{"formula": "gas-phase reaction ZrF(OH)3 → ZrF(OH)2 + OH", "xc": "CCSD(T)//PBE0-D3(BJ)", "remark": "not checked against measurements", "BDE at 298 K [kJ/mol]": 525.8}
{"formula": "amorphous gallium zinc oxide (Ga:Zn = 1:2 in atomic ratio) with interstitial hydrogen", "case": "156-atom sample no. 2, Fermi level at the conduction band minimum, against ½H2", "xc": "HSE06", "remark": "a learned potential made the glass; not checked against measurements; includes a lasting rearrangement of the glass", "formation energy of a hydroxyl with two nearby trapped electrons at the most stable site in charge state -1 [eV]": 0.24}
{"formula": "a-InZnO (In:Zn = 1:3)", "case": "O atom (bonded to 2 In and 2 Zn; 3.39 Å from the defect) at an O vacancy holding one H (charge -1; as H on metal; the missing O was bonded to 1 In and 3 Zn; nearest metals Zn at 1.5 Å, Zn at 2.0 Å, Zn at 2.1 Å, In at 2.1 Å and In at 3.5 Å)", "xc": "HSE06 on r2SCAN geometries", "remark": "such values missed their lab check; a learned potential made the glass; it may ionize in a larger cell; metals trap two of the electrons, and in HSE06 such forms are almost never as stable as charge +1", "C_Q (e²qQ/h) of ¹⁷O [MHz]": -2.22}
{"formula": "amorphous HfO2 surface with an OH density of 6.7 nm⁻²", "case": "reaction [C5H7O2]* + Hf(NEtMe)4 → NEtMe* + [C5H7O2]Hf(NEtMe)3* (Hf(NEtMe)4 = tetrakis(ethylmethylamido)hafnium) at a full inhibitor layer of acetylacetone (enol) (bound by Hacac + OH* → C5H7O2* + H2O; 3.3 per nm²), 1.19 nm² cell", "xc": "rev-vdW-DF2//r2SCAN+rVV10", "remark": "not checked against measurements; a higher saddle may lie on the way; an unconfirmed saddle; crowded by its periodic images; one patch of a glass that a learned potential made", "energy barrier with respect to the adsorbed state [eV]": 2.59}
{"formula": "amorphous SiBCN with 8% H (modelled as Si28B24N54C8H10)", "case": "reaction Si-C + HF → Si-F + H-C of one molecule with one Si-C bond, at one 1.82 Å bond picked for a low transition state, with the attacked Si bonded to 3 N and 1 C, and the leaving C to 1 B and 2 Si at angles of 106° and 133° to the bond", "xc": "transition-state theory on r2SCAN+rVV10", "remark": "not checked against measurements; the glass is a bond-switching model; other bonds change too; this glass's gap and easiest reactions may be those of defects; the attacked bond doesn't fully break; counted from a lower form of the glass; no tunnelling or back reaction", "common logarithm of the rate per bond in s⁻¹ at sorption equilibrium with 1 bar of gas at 400 °C": 10.0, "common logarithm of the rate per bond in s⁻¹ at sorption equilibrium with 1 bar of gas at 900 °C": 8.2}
{"formula": "interstitial F in amorphous In2O3", "case": "charge -1, as a fluoride ion, with F bonded to In at 2.24 Å, In at 2.40 Å, In at 2.41 Å, In at 2.58 Å", "xc": "r2SCAN", "remark": "a learned potential made the glass", "harmonic wavenumber of the highest localised defect vibration (host immobilised) [cm⁻¹]": 306, "Bader charge on that F atom [e]": -0.82}
{"formula": "pristine TiN(100)", "case": "ordered monolayer of the thiol C18H38S (R-SH → RS* + ½ H2, R = octadecyl), 3.2 molecules per nm², 2 per cell", "xc": "r2SCAN+rVV10 on rev-vdW-DF2 geometries", "remark": "not checked against measurements", "ΔE_rxn per molecule (vs uncoated surface + gas, negative if favourable) [eV]": -2.82, "work function Φ of the uncoated substrate [eV]": 2.79}
{"formula": "pseudomorphic rhenium on the bare (0001) surface of θ-phase TaN terminated by tantalum", "xc": "RPBE", "remark": "the same calculation in r2SCAN+rVV10 missed its lab check on wetting", "incremental formation energy per atom of layer 1 vs. unstrained bulk metal (negative values indicate wetting) [eV]": 0.24, "differential formation energy per atom of monolayer 2 (reference: unstrained bulk metal) [eV]": -0.15, "differential formation energy per atom of monolayer 3 (reference: unstrained bulk metal) [eV]": 0.27, "excess surface energy of the monolayer-covered substrate over the bare substrate, bulk-metal reference [J/m²]": 0.51, "Eb(1 ML) = (E_slab + N E_atom − EML/slab)/N [eV]": 6.81}
{"formula": "gas-phase dissociation AlMe2(StBu)⁺ → AlMe2 + StBu⁺ (rearranged)", "xc": "ωB97M-V//ωB97X-D3(BJ)", "remark": "not checked against measurements", "ΔE_diss(0 K) [eV]": 2.12}
{"formula": "4H-SiC", "case": "C interstitial complexed with N at an interstitial site, 4H polytype, charge +1, Cs symmetry, local vibrational mode: the 2nd highest of 5", "xc": "r2SCAN", "vibrational frequency in the harmonic approximation [cm⁻¹]": 1403, "ω_harm (¹²C → ¹³C at the defect's C) [cm⁻¹]": 1379, "harmonic frequency with one ¹²C atom 1.34 Å from the defect's C replaced by ¹³C [cm⁻¹]": 1383}
{"formula": "BN", "sg": "F-43m", "case": "1/2[1-10](111) slip, in the shuffle set, with 2×10²⁰ free electrons per cm³", "xc": "HSE06 on r2SCAN geometries", "remark": "not checked against measurements", "γus (normal relaxation only) [mJ/m²]": 7659}
{"formula": "interstitial H in amorphous In-Ga-Zn oxide (In:Ga:Zn = 1:1:2)", "xc": "HISS", "remark": "a learned potential made the glass; not checked against measurements", "σ(Em,min) over sites, proton hop to another O, q = +1 [eV]": 0.27}
{"formula": "W(110) (clean surface)", "case": "surface W atom (bonded to H and 10 W, and to C and Si of the adsorbate; 0.1 Å above the adsorbate-free surface's top heavy atom; one of 2 alike) beside reacted SiHMe3 (split into C3H9Si (on W) and H (on W)), coverage 0.88 per nm²", "xc": "r2SCAN ΔSCF on r2SCAN+rVV10 geometries", "remark": "its lab check passed, but had no case like this; other products may be lower", "W 4f7/2 binding energy (referenced to the Fermi level, calibrated to one measured line) [eV]": 31.34, "EB(W 4f7/2) − EB(substrate W 4f7/2) [eV]": -0.06, "W 4f7/2 CLS in the initial-state approximation, relative to the substrate peak [eV]": 0.09, "W 4f7/2 final-state shift vs. the substrate line [eV]": -0.15}
{"formula": "CH2C(C)CH adsorbed on Al-terminated RuAl(100) precovered with 1.9 tmm per nm²", "case": "1.07 nm² cell, tmm: trimethylenemethane", "xc": "rev-vdW-DF2", "remark": "this method missed its lab check on clean surfaces", "E_f (vs. CH4(g), H2(g)) [eV]": 5.80, "ΔΔE_ads vs. clean surface (positive = weaker binding) [eV]": -0.03}
{"formula": "low-density amorphous form of SiO2", "case": "one HCl molecule, at one cell's bottleneck, in a ring of 9 Si and 9 O atoms, centred 2.44 Å from the nearest atom of the undisturbed glass, closest contact H to O 1.67 Å", "xc": "r2SCAN+rVV10", "remark": "the glass is a bond-switching model; the top is approximate, as no saddle converged", "length of the activated jump [Å]": 4.1, "maximum host-atom displacement between the endpoints of the migration step [Å]": 0.1, "migration energy Em for that individual jump from its shallower side, computed with coarser settings [eV]": 0.27, "activation energy for that single hop out of the deeper well (coarser computational settings) [eV]": 0.34}
{"formula": "hydroxylated β-Ga2O3(010), with 5.8 terminal OH and 5.8 bridging OH per nm², after adsorbing 1.5 HCl per nm²", "case": "reaction HCl(g) → HCl(surface, split or whole), 1.37 nm² cell", "xc": "r2SCAN+rVV10", "remark": "not checked against measurements", "integral reaction energy at this coverage, averaged from zero coverage [eV]": -1.62, "average reaction energy from 0.7 per nm² to this coverage [eV]": -1.59}